Computed values

Boltzmann equation in r2SCAN+rVV10 run on Al₃Be₄Si₅C₇N₃ (space group No. 160), temperature: 300 finished: mean lattice thermal conductivity in r2SCAN with dispersion forces at 300 K = 93.7 W/(m K), lattice thermal conductivity in its worst direction at 300 K by the Boltzmann equation in r2SCAN = 63.44 W/(m K), ratio of the best direction's lattice thermal conductivity to the worst's at 300 K by the Boltzmann equation in r2SCAN = 1.72, mean width of the phonons, as a share of their frequency, at 300 K by the Boltzmann equation in r2SCAN = 0.37 %, share of the lattice thermal conductivity that is tunnelling between modes at 300 K by the Boltzmann equation in r2SCAN = 0.46 %
Boltzmann equation in r2SCAN+rVV10 run on ZnCs₂GeTe₄ (space group No. 15), temperature: 300 finished: mean lattice thermal conductivity in r2SCAN with dispersion forces at 300 K = 0.31 W/(m K), lattice thermal conductivity in its worst direction at 300 K by the Boltzmann equation in r2SCAN = 0.21 W/(m K), ratio of the best direction's lattice thermal conductivity to the worst's at 300 K by the Boltzmann equation in r2SCAN = 1.80, mean width of the phonons, as a share of their frequency, at 300 K by the Boltzmann equation in r2SCAN = 4.53 %, share of the lattice thermal conductivity that is tunnelling between modes at 300 K by the Boltzmann equation in r2SCAN = 41.29 %
Boltzmann equation in r2SCAN+rVV10 run on GaAgSiTe₄ (space group No. 82), temperature: 300 finished: mean lattice thermal conductivity in r2SCAN with dispersion forces at 300 K = 2.51 W/(m K), lattice thermal conductivity in its worst direction at 300 K by the Boltzmann equation in r2SCAN = 2.30 W/(m K), ratio of the best direction's lattice thermal conductivity to the worst's at 300 K by the Boltzmann equation in r2SCAN = 1.27, mean width of the phonons, as a share of their frequency, at 300 K by the Boltzmann equation in r2SCAN = 1.45 %, share of the lattice thermal conductivity that is tunnelling between modes at 300 K by the Boltzmann equation in r2SCAN = 1.99 %
Boltzmann equation in r2SCAN+rVV10 run on chalcopyrite ZnGeAs2 (space group I-42d), temperature: 300 finished: mean lattice thermal conductivity in r2SCAN with dispersion forces at 300 K = 20.6 W/(m K), lattice thermal conductivity in its worst direction at 300 K by the Boltzmann equation in r2SCAN = 20.26 W/(m K), ratio of the best direction's lattice thermal conductivity to the worst's at 300 K by the Boltzmann equation in r2SCAN = 1.04, mean width of the phonons, as a share of their frequency, at 300 K by the Boltzmann equation in r2SCAN = 0.73 %, share of the lattice thermal conductivity that is tunnelling between modes at 300 K by the Boltzmann equation in r2SCAN = 1.10 %; vs expt.: thermal conductivity = 10.5 W/(m K) (298 K)
Boltzmann equation in r2SCAN+rVV10 run on zinc-blende beryllium selenide (space group No. 216), temperature: 300 finished: mean lattice thermal conductivity in r2SCAN with dispersion forces at 300 K = 105.4 W/(m K), lattice thermal conductivity in its worst direction at 300 K by the Boltzmann equation in r2SCAN = 105.37 W/(m K), ratio of the best direction's lattice thermal conductivity to the worst's at 300 K by the Boltzmann equation in r2SCAN = 1.00, mean width of the phonons, as a share of their frequency, at 300 K by the Boltzmann equation in r2SCAN = 0.20 %, share of the lattice thermal conductivity that is tunnelling between modes at 300 K by the Boltzmann equation in r2SCAN = 0.00 %
Boltzmann equation in r2SCAN+rVV10 run on orthorhombic zinc tin nitride (space group No. 33), temperature: 300 finished: mean lattice thermal conductivity in r2SCAN with dispersion forces at 300 K = 48.1 W/(m K), lattice thermal conductivity in its worst direction at 300 K by the Boltzmann equation in r2SCAN = 47.23 W/(m K), ratio of the best direction's lattice thermal conductivity to the worst's at 300 K by the Boltzmann equation in r2SCAN = 1.05, mean width of the phonons, as a share of their frequency, at 300 K by the Boltzmann equation in r2SCAN = 0.38 %, share of the lattice thermal conductivity that is tunnelling between modes at 300 K by the Boltzmann equation in r2SCAN = 0.40 %
Boltzmann equation in r2SCAN+rVV10 run on BeGeN₂ (space group No. 115), temperature: 300 finished: mean lattice thermal conductivity in r2SCAN with dispersion forces at 300 K = 122.5 W/(m K), lattice thermal conductivity in its worst direction at 300 K by the Boltzmann equation in r2SCAN = 71.84 W/(m K), ratio of the best direction's lattice thermal conductivity to the worst's at 300 K by the Boltzmann equation in r2SCAN = 2.06, mean width of the phonons, as a share of their frequency, at 300 K by the Boltzmann equation in r2SCAN = 0.20 %, share of the lattice thermal conductivity that is tunnelling between modes at 300 K by the Boltzmann equation in r2SCAN = 0.00 %
Boltzmann equation in r2SCAN+rVV10 run on TiOS (space group No. 87), temperature: 300 finished: mean lattice thermal conductivity in r2SCAN with dispersion forces at 300 K = 3.45 W/(m K), lattice thermal conductivity in its worst direction at 300 K by the Boltzmann equation in r2SCAN = 2.64 W/(m K), ratio of the best direction's lattice thermal conductivity to the worst's at 300 K by the Boltzmann equation in r2SCAN = 1.92, mean width of the phonons, as a share of their frequency, at 300 K by the Boltzmann equation in r2SCAN = 5.30 %, share of the lattice thermal conductivity that is tunnelling between modes at 300 K by the Boltzmann equation in r2SCAN = 16.00 %
Boltzmann equation in r2SCAN+rVV10 run on TaAgCs₂Te₄ (space group No. 2), temperature: 300 finished: mean lattice thermal conductivity in r2SCAN with dispersion forces at 300 K = 0.28 W/(m K), lattice thermal conductivity in its worst direction at 300 K by the Boltzmann equation in r2SCAN = 0.26 W/(m K), ratio of the best direction's lattice thermal conductivity to the worst's at 300 K by the Boltzmann equation in r2SCAN = 1.15, mean width of the phonons, as a share of their frequency, at 300 K by the Boltzmann equation in r2SCAN = 5.81 %, share of the lattice thermal conductivity that is tunnelling between modes at 300 K by the Boltzmann equation in r2SCAN = 30.78 %
Boltzmann equation in r2SCAN+rVV10 run on Be₂PoTe (space group No. 115), temperature: 300 finished: mean lattice thermal conductivity in r2SCAN with dispersion forces at 300 K = 45.6 W/(m K), lattice thermal conductivity in its worst direction at 300 K by the Boltzmann equation in r2SCAN = 35.32 W/(m K), ratio of the best direction's lattice thermal conductivity to the worst's at 300 K by the Boltzmann equation in r2SCAN = 1.44, mean width of the phonons, as a share of their frequency, at 300 K by the Boltzmann equation in r2SCAN = 0.37 %, share of the lattice thermal conductivity that is tunnelling between modes at 300 K by the Boltzmann equation in r2SCAN = 0.10 %
Boltzmann equation in r2SCAN+rVV10 run on W₂VNaS₆ (space group No. 193), temperature: 300 finished: mean lattice thermal conductivity in r2SCAN with dispersion forces at 300 K = 10.1 W/(m K), lattice thermal conductivity in its worst direction at 300 K by the Boltzmann equation in r2SCAN = 0.80 W/(m K), ratio of the best direction's lattice thermal conductivity to the worst's at 300 K by the Boltzmann equation in r2SCAN = 18.59, mean width of the phonons, as a share of their frequency, at 300 K by the Boltzmann equation in r2SCAN = 0.72 %, share of the lattice thermal conductivity that is tunnelling between modes at 300 K by the Boltzmann equation in r2SCAN = 0.77 %
Boltzmann equation in r2SCAN+rVV10 run on wurtzite AlP (space group P63mc), temperature: 300 finished: mean lattice thermal conductivity in r2SCAN with dispersion forces at 300 K = 94.7 W/(m K), lattice thermal conductivity in its worst direction at 300 K by the Boltzmann equation in r2SCAN = 90.03 W/(m K), ratio of the best direction's lattice thermal conductivity to the worst's at 300 K by the Boltzmann equation in r2SCAN = 1.08, mean width of the phonons, as a share of their frequency, at 300 K by the Boltzmann equation in r2SCAN = 0.30 %, share of the lattice thermal conductivity that is tunnelling between modes at 300 K by the Boltzmann equation in r2SCAN = 0.00 %; vs expt.: AlP (cubic, F-43m): thermal conductivity = 92 W/(m K)
Boltzmann equation in r2SCAN+rVV10 run on Ga₂LiAsSe₂ (space group No. 119), temperature: 300 finished: mean lattice thermal conductivity in r2SCAN with dispersion forces at 300 K = 17.8 W/(m K), lattice thermal conductivity in its worst direction at 300 K by the Boltzmann equation in r2SCAN = 8.57 W/(m K), ratio of the best direction's lattice thermal conductivity to the worst's at 300 K by the Boltzmann equation in r2SCAN = 2.62, mean width of the phonons, as a share of their frequency, at 300 K by the Boltzmann equation in r2SCAN = 0.86 %, share of the lattice thermal conductivity that is tunnelling between modes at 300 K by the Boltzmann equation in r2SCAN = 0.34 %
Boltzmann equation in r2SCAN+rVV10 run on In₂GeTe (space group No. 122), temperature: 300 finished: mean lattice thermal conductivity in r2SCAN with dispersion forces at 300 K = 5.33 W/(m K), lattice thermal conductivity in its worst direction at 300 K by the Boltzmann equation in r2SCAN = 4.84 W/(m K), ratio of the best direction's lattice thermal conductivity to the worst's at 300 K by the Boltzmann equation in r2SCAN = 1.15, mean width of the phonons, as a share of their frequency, at 300 K by the Boltzmann equation in r2SCAN = 1.04 %, share of the lattice thermal conductivity that is tunnelling between modes at 300 K by the Boltzmann equation in r2SCAN = 1.89 %
Boltzmann equation in r2SCAN+rVV10 run on Sn₃As₄ (space group No. 215), temperature: 300 finished: mean lattice thermal conductivity in r2SCAN with dispersion forces at 300 K = 9.5 W/(m K), lattice thermal conductivity in its worst direction at 300 K by the Boltzmann equation in r2SCAN = 9.52 W/(m K), ratio of the best direction's lattice thermal conductivity to the worst's at 300 K by the Boltzmann equation in r2SCAN = 1.00, mean width of the phonons, as a share of their frequency, at 300 K by the Boltzmann equation in r2SCAN = 0.49 %, share of the lattice thermal conductivity that is tunnelling between modes at 300 K by the Boltzmann equation in r2SCAN = 0.99 %
Boltzmann equation in r2SCAN+rVV10 run on Be₃ZnTe₄ (space group No. 215), temperature: 300 finished: mean lattice thermal conductivity in r2SCAN with dispersion forces at 300 K = 26.1 W/(m K), lattice thermal conductivity in its worst direction at 300 K by the Boltzmann equation in r2SCAN = 26.07 W/(m K), ratio of the best direction's lattice thermal conductivity to the worst's at 300 K by the Boltzmann equation in r2SCAN = 1.00, mean width of the phonons, as a share of their frequency, at 300 K by the Boltzmann equation in r2SCAN = 0.42 %, share of the lattice thermal conductivity that is tunnelling between modes at 300 K by the Boltzmann equation in r2SCAN = 0.79 %